{"formula": "tetragonal (P42/nmc) Hf0.5Zr0.5O2 with Sc on 12.5% of the cation sites and compensating vacancies on 3.12% of the O sites", "case": "clamped to the polar phase's (111) plane at 0% biaxial strain, in its own lowest orientation, one quasi-random Hf14Zr14Sc4O62 cell", "xc": "r²SCAN", "remark": "the same calculation in r2SCAN+rVV10 missed its lab check", "mean static relative permittivity at constant strain": 54.9, "strain-clamped static relative permittivity normal to the film, c axis at about 55° to the normal": 46.2, "smallest principal value of εr^S (static)": 20.1, "intermediate principal component of the static permittivity tensor (clamped)": 65.2, "largest principal static dielectric constant at fixed strain": 79.2}
{"formula": "polar orthorhombic (Pca21) HfO2 with uncompensated vacancies on 3.12% of the O sites", "case": "(001) film at +2% biaxial strain, Hf32O62 cell", "xc": "r²SCAN+rVV10", "remark": "not checked against measurements", "mean static relative permittivity at constant strain": 23.3, "out-of-plane static relative permittivity of the film, strain-clamped": 23.1, "mean high-frequency relative permittivity": 5.09, "εaa(0) at fixed strain, a being the long axis": 20.6, "clamped static relative permittivity along b": 26.1, "static dielectric constant parallel to the polarization axis c at constant strain": 23.1}
{"formula": "rutile TiO2 with 2 Ti replaced by Ga and 1 oxygen vacancy in a supercell of 8 formula units", "case": "pseudomorphic (101) film on SnO2, lowest-energy arrangement identified, space group P1, parent rutile axes, single-domain constant-strain response at 0 K", "xc": "GGA-PBEsol", "remark": "the same calculation in r2SCAN+rVV10 missed its lab check; for one orientation of the dopants; the cell is polar, so this may be a frozen ferroelectric's response; undoped rutile TiO2 comes out much too soft", "average static dielectric constant": 59.6, "through-thickness static relative permittivity": 54.0, "static dielectric constant ε0 in the a direction": 57.4, "b-axis static dielectric constant": 55.6, "total (ionic + electronic) dielectric constant in the c direction": 66.0}
{"formula": "Pca2₁ HfO2 with 6.25% Al on cation sites, compensated by vacancies on 1.56% of O sites", "case": "zero stress, one Hf30Al2O63 special quasirandom structure (SQS)", "xc": "GGA-PBEsol", "mean static relative permittivity at constant strain": 24.4, "εaa(0) at fixed strain, a being the long axis": 20.5, "clamped static relative permittivity along b": 24.9, "static dielectric constant parallel to the polarization axis c at constant strain": 27.8}
{"formula": "lanthanum and yttrium co-doped monoclinic ZrO2 (P21/c) on 6.25% and 6.25% of cation sites respectively, with 3.12% of O sites vacant for charge compensation", "case": "zero stress, one Zr28La2Y2O62 special quasirandom structure (SQS)", "xc": "r²SCAN", "mean static relative permittivity at constant strain": 20.9, "smallest principal value of εr^S (static)": 17.9, "intermediate principal component of the static permittivity tensor (clamped)": 21.5, "largest principal static dielectric constant at fixed strain": 23.3}
{"formula": "monoclinic (P21/c) HfO2 with Sb on 18.8% of the cation sites and compensating vacancies on 4.69% of the O sites", "case": "stress-free, one quasi-random Hf26Sb6O61 cell", "xc": "r²SCAN+rVV10", "mean static relative permittivity at constant strain": 20.6, "smallest principal value of εr^S (static)": 17.5, "intermediate principal component of the static permittivity tensor (clamped)": 20.6, "largest principal static dielectric constant at fixed strain": 23.7}
{"formula": "O-deficient orthorhombic Pca2_1 Hf0.5Zr0.5O2 with uncompensated vacancies on 4.69% of the O sites", "case": "zero stress, one Hf16Zr16O61 special quasirandom structure (SQS)", "xc": "r²SCAN+rVV10", "remark": "not checked against measurements", "mean static relative permittivity at constant strain": 22.9, "mean high-frequency relative permittivity": 5.51, "εaa(0) at fixed strain, a being the long axis": 20.4, "clamped static relative permittivity along b": 24.6, "static dielectric constant parallel to the polarization axis c at constant strain": 23.8}
{"formula": "ZrO2:Ba,W (6.25 and 6.25 cat%, respectively) in the monoclinic P21/c phase", "case": "zero stress, one Zr28Ba2W2O64 special quasirandom structure (SQS)", "xc": "HSE", "mean static relative permittivity at constant strain": 23.9, "smallest principal value of εr^S (static)": 19.2, "intermediate principal component of the static permittivity tensor (clamped)": 24.1, "largest principal static dielectric constant at fixed strain": 28.4}
{"formula": "(In, W) co-doped anatase TiO2 (2 In_Ti + 1 W_Ti in 8 f.u.)", "case": "stress-free P1 cell, most stable atomic arrangement found, axes from the ideal anatase lattice (a ≤ b), evaluated for a single domain at 0 K with strain clamped", "xc": "GGA-PBEsol", "remark": "the same calculation in r2SCAN+rVV10 missed its lab check; the cell is polar, so this may be a frozen ferroelectric's response", "average static dielectric constant": 42.8, "static dielectric constant ε0 in the a direction": 40.0, "b-axis static dielectric constant": 67.9, "total (ionic + electronic) dielectric constant in the c direction": 20.5}
{"formula": "Ti-alloyed polar Pca2₁ ZrO2 with Ti on 6.25% of cation sites", "case": "film orientation (111), +1% biaxial strain, Zr30Ti2O64 simulation cell, one quasi-random structure", "xc": "GGA-PBEsol", "remark": "not checked against measurements", "mean static relative permittivity at constant strain": 30.2, "out-of-plane static relative permittivity of the film, strain-clamped": 29.2, "mean high-frequency relative permittivity": 5.62, "εaa(0) at fixed strain, a being the long axis": 24.7, "clamped static relative permittivity along b": 33.0, "static dielectric constant parallel to the polarization axis c at constant strain": 32.7}
{"formula": "monoclinic (P21/c) HfO2 with Mg on 6.25% of the cation sites and compensating vacancies on 3.12% of the O sites", "case": "stress-free, one quasi-random Hf30Mg2O62 cell", "xc": "DFT-LDA", "mean static relative permittivity at constant strain": 16.6, "smallest principal value of εr^S (static)": 14.3, "intermediate principal component of the static permittivity tensor (clamped)": 17.3, "largest principal static dielectric constant at fixed strain": 18.3}
{"formula": "tetragonal (P42/nmc) ZrO2 with Te on 12.5% of the cation sites", "case": "stress-free, one quasi-random Zr28Te4O64 cell", "xc": "HSE", "remark": "the same calculation in r2SCAN+rVV10 missed its lab check; the tetragonal cell is distorted, and is tetragonal only on average; the cell is held, and may deform if free", "mean static relative permittivity at constant strain": 48.3, "smallest principal value of εr^S (static)": 25.4, "intermediate principal component of the static permittivity tensor (clamped)": 37.9, "largest principal static dielectric constant at fixed strain": 81.6}
{"formula": "tetragonal (P42/nmc) ZrO2 with Mg on 3.12% of the cation sites and compensating vacancies on 1.56% of the O sites", "case": "clamped to the polar phase's (001) plane at 0% biaxial strain, in its own lowest orientation, one quasi-random Zr31MgO63 cell", "xc": "GGA-PBEsol", "remark": "the same calculation in r2SCAN+rVV10 missed its lab check", "mean static relative permittivity at constant strain": 58.4, "static κ normal to the film at fixed strain, in-plane fourfold axis": 77.8, "smallest principal value of εr^S (static)": 20.0, "intermediate principal component of the static permittivity tensor (clamped)": 71.9, "largest principal static dielectric constant at fixed strain": 83.2}
{"formula": "tetragonal (P42/nmc) HfO2 with Ca on 3.12% of the cation sites and compensating vacancies on 1.56% of the O sites", "case": "clamped to the polar phase's (111) plane at -3% biaxial strain, in its own lowest orientation, one quasi-random Hf31CaO63 cell", "xc": "DFT-LDA", "remark": "the same calculation in r2SCAN+rVV10 missed its lab check; the tetragonal cell is distorted, and is tetragonal only on average", "mean static relative permittivity at constant strain": 23.2, "strain-clamped static relative permittivity normal to the film, c axis at about 55° to the normal": 24.3, "smallest principal value of εr^S (static)": 16.7, "intermediate principal component of the static permittivity tensor (clamped)": 24.7, "largest principal static dielectric constant at fixed strain": 28.3}
{"formula": "rutile TiO2", "case": "(100) film clamped to the lattice of RuO2, space group Pnn2, the ideal rutile cell's axes, single domain at 0 K and fixed strain", "xc": "GGA-PBEsol", "remark": "the same calculation in r2SCAN+rVV10 missed its lab check; the cell is polar, so this may be a frozen ferroelectric's response; undoped rutile TiO2 comes out much too soft", "average static dielectric constant": 84.8, "through-thickness static relative permittivity": 103, "static dielectric constant ε0 in the a direction": 103, "b-axis static dielectric constant": 88.9, "total (ionic + electronic) dielectric constant in the c direction": 62.1}
{"formula": "monoclinic ZrO2, space group P21/c, doped with barium (6.25% of cation sites) and containing 3.12% compensating oxygen vacancies", "case": "zero stress, one Zr30Ba2O62 special quasirandom structure (SQS)", "xc": "HSE", "mean static relative permittivity at constant strain": 20.3, "smallest principal value of εr^S (static)": 17.4, "intermediate principal component of the static permittivity tensor (clamped)": 21.7, "largest principal static dielectric constant at fixed strain": 21.8}
{"formula": "perovskite SrTiO3 with 3 Sr replaced by Ba in a supercell of 4 formula units", "case": "lowest arrangement found, (001) film at +2% biaxial strain, space group Pmm2, pseudocubic axes a ≤ b, single domain at 0 K and fixed strain", "xc": "DFT-LDA", "remark": "the same calculation in r2SCAN+rVV10 missed its lab check; for one orientation of the dopants; the cell is polar, so this may be a frozen ferroelectric's response; omits the quantum motion that keeps real SrTiO3 non-polar", "average static dielectric constant": 62.5, "through-thickness static relative permittivity": 98.8, "static dielectric constant ε0 in the a direction": 44.4, "b-axis static dielectric constant": 44.4, "total (ionic + electronic) dielectric constant in the c direction": 98.8}
{"formula": "polar orthorhombic (Pca21) Hf0.5Zr0.5O2 with Y on 6.25% of the cation sites and compensating vacancies on 1.56% of the O sites", "case": "stress-free, one quasi-random Hf15Zr15Y2O63 cell", "xc": "r²SCAN+rVV10", "mean static relative permittivity at constant strain": 22.9, "εaa(0) at fixed strain, a being the long axis": 19.8, "clamped static relative permittivity along b": 24.0, "static dielectric constant parallel to the polarization axis c at constant strain": 24.7}
{"formula": "monoclinic (P21/c) Hf0.5Zr0.5O2 with Sr on 3.12% of the cation sites and compensating vacancies on 1.56% of the O sites", "case": "clamped to the polar phase's (111) plane at +2% biaxial strain, in its own lowest orientation, one quasi-random Zr16Hf15SrO63 cell", "xc": "DFT-LDA", "remark": "not checked against measurements", "mean static relative permittivity at constant strain": 19.6, "clamped out-of-plane static dielectric constant, long axis tilted ~55° and 2-fold axis ~55° from the film normal, the normal lying within the obtuse angle": 20.4, "mean high-frequency relative permittivity": 5.25, "smallest principal value of εr^S (static)": 16.7, "intermediate principal component of the static permittivity tensor (clamped)": 20.6, "largest principal static dielectric constant at fixed strain": 21.4}
{"formula": "anatase TiO2 with 2 Sc for Ti and 2 Sb for Ti in 8 formula units", "case": "lowest arrangement found, stress-free, space group P2221, the ideal anatase cell's axes a ≤ b, single domain at 0 K and fixed strain", "xc": "GGA-PBEsol", "remark": "the same calculation in r2SCAN+rVV10 missed its lab check", "average static dielectric constant": 19.9, "static dielectric constant ε0 in the a direction": 20.8, "b-axis static dielectric constant": 20.8, "total (ionic + electronic) dielectric constant in the c direction": 18.2}
{"formula": "cation-codoped polar orthorhombic ZrO2 containing Y (6.25% of cation sites) and Ta (6.25% of cation sites)", "case": "film orientation (001), 0% biaxial strain, Zr28Y2Ta2O64 simulation cell, one quasi-random structure", "xc": "GGA-PBEsol", "remark": "not checked against measurements", "mean static relative permittivity at constant strain": 26.7, "out-of-plane static relative permittivity of the film, strain-clamped": 27.7, "mean high-frequency relative permittivity": 5.50, "εaa(0) at fixed strain, a being the long axis": 23.0, "clamped static relative permittivity along b": 29.5, "static dielectric constant parallel to the polarization axis c at constant strain": 27.7}
{"formula": "Pca2₁ HfO2 with 6.25% Sr on cation sites, compensated by vacancies on 3.12% of O sites", "case": "film orientation (001), -2% biaxial strain, Hf30Sr2O62 simulation cell, one quasi-random structure", "xc": "r²SCAN", "remark": "not checked against measurements", "mean static relative permittivity at constant strain": 20.3, "out-of-plane static relative permittivity of the film, strain-clamped": 22.3, "mean high-frequency relative permittivity": 4.62, "εaa(0) at fixed strain, a being the long axis": 18.5, "clamped static relative permittivity along b": 20.2, "static dielectric constant parallel to the polarization axis c at constant strain": 22.3}
{"formula": "In+Ta co-substituted ZrO2 with the tetragonal P42/nmc structure (cation-site fractions: 3.12% In, 3.12% Ta)", "case": "zero stress, one Zr30InTaO64 special quasirandom structure (SQS)", "xc": "r²SCAN+rVV10", "remark": "this method missed its lab check; functionals disagree widely", "mean static relative permittivity at constant strain": 67.5, "smallest principal value of εr^S (static)": 18.7, "intermediate principal component of the static permittivity tensor (clamped)": 81.5, "largest principal static dielectric constant at fixed strain": 102.3}
{"formula": "monoclinic Hf0.5Zr0.5O2, space group P21/c, doped with calcium (9.38% of cation sites) and containing 4.69% compensating oxygen vacancies", "case": "zero stress, one Zr15Hf14Ca3O61 special quasirandom structure (SQS)", "xc": "r²SCAN", "mean static relative permittivity at constant strain": 18.2, "smallest principal value of εr^S (static)": 15.9, "intermediate principal component of the static permittivity tensor (clamped)": 18.7, "largest principal static dielectric constant at fixed strain": 20.0}